When SbTe₃ (P1, triclinic) is calculated with r2SCAN+rVV10, the magnetic moment per atom is 0.00 μB/atom. When Ti₂MoFe₆ (I4₁/amd, tetragonal) is calculated with r²SCAN, the calculated VBM–CBM gap is 0.00 eV. We ran r²SCAN on Ba2Mn2Co4Ni4Be3Si3As4 (I4/mmm) and found that its maximum on-site magnetic moment is 3.68 μB, its magnetization is 0.00 T, its magnitude of the spin polarization at the Fermi level is 0.00 % and its energy gain of the FM state over the most stable alternative spin configuration is -511 meV per magnetic atom. We ran r2SCAN+D4 on As₂Se₃ (P2₁/m, monoclinic) and found that its G is 16 GPa and its Young's modulus of elasticity is 38 GPa. Experimentally, As2Se3 (amorphous) has a shear modulus of 7.1 GPa (ultrasonic sound velocity). Experimentally, As2Se3 (amorphous, glass) has a Young's modulus of 18.3 GPa. We ran r2SCAN+DMFT at 600 K with a fixed double counting, paramagnetic on Ti₃CoB (Pm3̄m, cubic) (double counting: fixed, bands: r2scan, kelvin: 600) and found that its paramagnetic DMFT band gap is 0.0 eV, its correlation-induced mass enhancement calculated with DMFT is 1.39, its coefficient of the T-linear electronic heat capacity per formula unit in DMFT is 27.9 mJ/(mol K²), its largest persistent on-site moment along one axis in the paramagnetic DMFT solution is 0.54 μB and its largest equal-time local moment along one axis in DMFT is 1.56 μB. We ran r²SCAN on Li₄SbN₃ (Ibca, orthorhombic) and found that its compression modulus is 84 GPa. We ran r²SCAN on YMnFeO₄ (P2/m, monoclinic) and found that its magnetic moment per atom is 0.00 μB/atom. When LaMg3N3 (Pc) is calculated with r2SCAN+rVV10, the formation enthalpy is -1.08 eV/atom.